Simulation summary

| compound | case | theory | remark | result |
|---|---|---|---|---|
| diffusion of the Al interstitial or interstitialcy along the Σ5 (210)[001] symmetric tilt grain boundary in diamond-cubic Si | charge +1 | HSE06 hybrid DFT | not checked against measurements; no finite-size charge correction; not relaxed in its magnetic state | minimum migration barrier over directions, relative to the bulk value -0.60 eV |
| diffusion of the Al self-interstitial along the coincidence interface of Al-terminated θ-CuAl2(001) with two sheets of graphene | matched at 3:20 surface cells, rotated by 15°, graphene strained by 3.5% and -0.4% | RPBE+D4 | the same calculation in r2SCAN missed its lab check; an idealized interface; its dispersion energy is unsure; the defect's lowest form includes an antisite, and might come apart | minimum migration barrier over directions, relative to the bulk value -0.46 eV; migration barrier in the easiest direction minus the bulk's, plus the segregation energy -1.18 eV |
| diffusion of the Si self-interstitial along the Σ11 (113)[1-10] symmetric tilt grain boundary in fluorite NiSi2 | - | RPBE | not checked against measurements; the defect's lowest form includes an antisite, and might come apart | minimum migration barrier over directions, relative to the bulk value 0.19 eV; migration barrier in the easiest direction minus the bulk's, plus the segregation energy -2.64 eV |
| diffusion of the Sc self-interstitial along the Σ11 (113)[1-10] symmetric tilt grain boundary in L12 Al3Sc | - | r2SCAN meta-GGA | not checked against measurements; a path might leave an antisite behind; may depend on the cell's width; the defect's lowest form includes an antisite, and might come apart | minimum migration barrier over directions, relative to the bulk value 0.80 eV; migration barrier in the easiest direction minus the bulk's, plus the segregation energy -1.30 eV |